Calculated properties

A Co<sub>i</sub> center in cubic Sc<sub>2</sub>O<sub>3</sub> [#206] was studied in r2SCAN with HSE06 band edges (remark: a lower state may be missing; less sure for a partly filled d or f shell; the host's gap may be too narrow), where its transition level ε(3+/2+) measured from the VBM equals 1.55 eV, its transition level ε(3+/2+) measured down from the CBM equals 4.14 eV, its transition level ε(2+/+) measured from the VBM equals 2.38 eV, its transition level ε(2+/+) measured down from the CBM equals 3.31 eV, its transition level ε(+/-) measured from the VBM equals 4.87 eV and its transition level ε(+/-) measured down from the CBM equals 0.83 eV.
Interstitial Ta in Ga3AlP4 [P-43m] (an ordered alloy) was studied in DD-RSH-CAM (remark: a lower state may be missing; spin-orbit coupling matters here, and is left out; less sure for a partly filled d or f shell; this method missed its lab check), where its transition level ε(2+/+) measured from the VBM equals 1.13 eV, its transition level ε(2+/+) measured down from the CBM equals 1.25 eV, its transition level ε(+/0) measured from the VBM equals 1.60 eV, its transition level ε(+/0) measured down from the CBM equals 0.77 eV, its transition level ε(0/-) measured from the VBM equals 2.12 eV and its transition level ε(0/-) measured down from the CBM equals 0.25 eV.
Within HISS, an As<sub>B</sub> center in c-BAs (net spin 1 μB at charge +1 and 0 μB at charge 0) (remark: this method missed its lab check) is found to have a transition level ε(+/0) measured from the VBM of 1.61 eV and a transition level ε(+/0) measured down from the CBM of 0.54 eV.
Within HSE06, a Si<sub>Se</sub> center in rhombohedral Bi<sub>2</sub>Se<sub>3</sub> [#166] (on the 6c site with 3 Bi neighbours at a mean 2.85 Å) (remark: spin-orbit coupling matters here, and is left out; this method missed its lab check) is found to have a transition level ε(4+/0) measured from the VBM of 0.61 eV and a transition level ε(4+/0) measured down from the CBM of 0.23 eV.
C on O's site in HfO2 [Pca21] (on the O site with 4 Hf neighbours at a mean 2.18 Å, net spin 1 μB at charge -1 and 0 μB at charge -2) was studied in DD-r2SCAN, where its transition level ε(-/2-) measured from the VBM equals 3.59 eV and its transition level ε(-/2-) measured down from the CBM equals 3.29 eV.
The (H<sub>i</sub> + Sc<sub>Si</sub>) complex in 4H-SiC (on the quasi-cubic site of Si, net spin 1 μB at charge -1 and 0 μB at charge -2, in a metastable form at charge -1) was studied in r2SCAN (remark: one charge is never the lowest (negative U); this method missed its lab check), where its transition level ε(-/2-) measured from the VBM equals 1.01 eV and its transition level ε(-/2-) measured down from the CBM equals 1.60 eV.
A Cd<sub>Be</sub> center in wurtzite BeO [#186] was studied in r2SCAN with HSE06 band edges (remark: a charge may not be stable; the host's gap may be too narrow), where its transition level ε(0/-) measured from the VBM equals 8.10 eV, its transition level ε(0/-) measured down from the CBM equals 1.47 eV, its transition level ε(-/2-) measured from the VBM equals 8.25 eV and its transition level ε(-/2-) measured down from the CBM equals 1.31 eV.
Within DD-r2SCAN, the (Ni<sub>i</sub> + Se<sub>Si</sub>) complex in diamond cubic Si (in its lowest form at each charge) is found to have a transition level ε(2+/+) measured from the VBM of 0.36 eV, a d(E<sub>T</sub> − E<sub>V</sub>)/dp, +2/+1 level of -4 meV/GPa and a pressure dependence of the (+2/+1) level depth below E<sub>C</sub>, d(E<sub>C</sub> − E<sub>T</sub>)/dP of -13 meV/GPa.
Within r2SCAN+rVV10 on r2SCAN geometries, an extra Ir atom in amorphous MgSiO3 (mean over cells' lowest sites) (remark: not checked against measurements; a learned potential made the glass) is found to have a transition level ε(3+/+) measured from the VBM of 1.23 eV, a transition level ε(+/0) measured from the VBM of 2.00 eV and a transition level ε(0/-) measured from the VBM of 2.73 eV.
A boron-on-zinc substitution in MgZn<sub>7</sub>Se<sub>8</sub> [F-43m, No. 216] (ordered alloy, 24g Wyckoff site, 4-fold Se coordination, average bond length 2.46 Å) was studied in DD-RSH-CAM (remark: a charge may not be stable; this method missed its lab check), where its transition level ε(+/-) measured from the VBM equals 3.11 eV and its transition level ε(+/-) measured down from the CBM equals 0.09 eV.
Within HISS, a Mo<sub>i</sub> center in alpha-Al<sub>2</sub>O<sub>3</sub> (net spin 1 μB at charge +1 and 0 μB at charge 0) (remark: this method missed its lab check) is found to have a transition level ε(+/0) measured from the VBM of 6.84 eV and a transition level ε(+/0) measured down from the CBM of 2.61 eV.
Mn on Ga's site next to S on N's site in wurtzite GaN [P63mc] (in its lowest form at each charge) was studied in r2SCAN (remark: the pair may not be bound; not checked against measurements), where its transition level ε(2+/+) measured from the VBM equals 0.26 eV, its d(E<sub>T</sub> − E<sub>V</sub>)/dp, +2/+1 level equals 7 meV/GPa and its pressure dependence of the (+2/+1) level depth below E<sub>C</sub>, d(E<sub>C</sub> − E<sub>T</sub>)/dP equals 29 meV/GPa.
N adatom on freestanding monolayer 1T-PtS<sub>2</sub> was studied in rev-vdW-DF2 (remark: the same atoms are lower as another defect; such values missed their lab check), where its transition level ε(+/0) measured from the VBM equals -0.09 eV, its transition level ε(+/0) measured down from the CBM equals 1.85 eV, its ε(+1/0) − E<sub>vac</sub> equals -6.65 eV, its transition level ε(0/-) measured from the VBM equals 0.98 eV, its transition level ε(0/-) measured down from the CBM equals 0.78 eV and its ε(0/-1) − E<sub>vac</sub> equals -5.58 eV.
Within r2SCAN with HSE06 band edges, vanadium (V, which isn't a vacancy) on B's site in BN [F-43m] (remark: less sure for a partly filled d or f shell; the host's gap may be too narrow; this method missed its lab check) is found to have a transition level ε(2+/+) measured from the VBM of 0.78 eV, a transition level ε(2+/+) measured down from the CBM of 5.01 eV, a transition level ε(+/0) measured from the VBM of 2.25 eV, a transition level ε(+/0) measured down from the CBM of 3.54 eV, a transition level ε(0/-) measured from the VBM of 5.60 eV and a transition level ε(0/-) measured down from the CBM of 0.19 eV.
A Re<sub>Al</sub> center in MgAl<sub>2</sub>O<sub>4</sub> spinel was studied in G₀W₀@r2SCAN + r2SCAN relaxation energies (remark: spin-orbit coupling matters here, and is left out; less sure for a partly filled d or f shell; a charge may not be stable; an unsure finite-size correction; the carriers may be the host's own; the host's gap may be too narrow; a doubtful quasiparticle; not converged with the cell's size; not checked against measurements), where its transition level ε(4+/3+) measured from the VBM equals 0.55 eV.
Within r2SCAN with HSE06 band edges + a polaron self-interaction correction, K on Hf's site in HfZrO4 [P-1] (an ordered alloy) (remark: a charge may not be stable; the host's gap may be too narrow; the carriers probably lie mostly on the host's atoms) is found to have a transition level ε(2-/3-) measured from the VBM of 1.75 eV and a transition level ε(2-/3-) measured down from the CBM of 3.63 eV.
A vanadium substitutional on Ti in cubic SrTiO<sub>3</sub> was studied in DD-RSH-CAM (remark: less sure for a partly filled d or f shell; this method missed its lab check), where its transition level ε(+/0) measured from the VBM equals 1.74 eV and its transition level ε(+/0) measured down from the CBM equals 2.53 eV.
Within HSE06, the (Vac<sub>O</sub> + Na<sub>Zn</sub>) complex in wurtzite ZnO [#186] (net spin 0 μB at charge +1 and 1 μB at charge 0) (remark: one charge is never the lowest (negative U)) is found to have a transition level ε(+/0) measured from the VBM of 2.37 eV and a transition level ε(+/0) measured down from the CBM of 0.17 eV.
A B<sub>i</sub> center in quartz (SiO<sub>2</sub>) [#154] (net spin 0 μB at charge +1 and 1 μB at charge 0, in a metastable form at charge +1) was studied in r2SCAN (remark: one charge is never the lowest (negative U); this method missed its lab check), where its transition level ε(+/0) measured from the VBM equals 3.73 eV and its transition level ε(+/0) measured down from the CBM equals 2.88 eV.
Si on Ge's site in free-standing monolayer GeSe (puckered) was studied in dielectric-dependent range-separated hybrid r2SCAN (remark: such values missed their lab check), where its transition level ε(+/0) measured from the VBM equals 0.30 eV, its transition level ε(+/0) measured down from the CBM equals 2.36 eV and its ε(+1/0) − E<sub>vac</sub> equals -5.22 eV.
Within DD-r2SCAN, the (Vac<sub>As</sub> + Be<sub>Al</sub>) complex in zinc-blende AlAs (in its lowest form at each charge) (remark: not checked against measurements) is found to have a transition level ε(0/-) measured from the VBM of 1.82 eV, a d(E<sub>T</sub> − E<sub>V</sub>)/dp, 0/-1 level of -21 meV/GPa and a pressure dependence of the (0/-1) level depth below E<sub>C</sub>, d(E<sub>C</sub> − E<sub>T</sub>)/dP of 3 meV/GPa.
A Pt<sub>Al</sub> center in monoclinic YAl<sub>3</sub>N<sub>4</sub> [#8] (an ordered alloy, on the 2a site with 4 N neighbours at a mean 1.95 Å) was studied in G₀W₀@r2SCAN + r2SCAN relaxation energies (remark: spin-orbit coupling matters here, and is left out; less sure for a partly filled d or f shell; the host's gap may be too narrow; not converged with the cell's size; not checked against measurements), where its transition level ε(2+/+) measured from the VBM equals 0.84 eV, its transition level ε(+/0) measured from the VBM equals 1.17 eV and its transition level ε(0/-) measured from the VBM equals 1.90 eV.
Cl on S's site in 2H-MoS2 [P63/mmc] (net spin 0 μB at charge +1 and 1 μB at charge 0) was studied in HSE06, where its transition level ε(+/0) measured from the VBM equals 0.85 eV and its transition level ε(+/0) measured down from the CBM equals 0.49 eV.
Within HISS, a Zn<sub>Y</sub> center in cubic Y<sub>2</sub>O<sub>3</sub> (on the Y site with 6 O neighbours at a mean 2.28 Å, net spin 3 μB at charge +2 and 2 μB at charge +1, in a metastable form at charge +2) (remark: the same atoms are lower as another defect; the host itself traps this carrier about as well; this method missed its lab check) is found to have a transition level ε(2+/+) measured from the VBM of 0.46 eV and a transition level ε(2+/+) measured down from the CBM of 5.96 eV.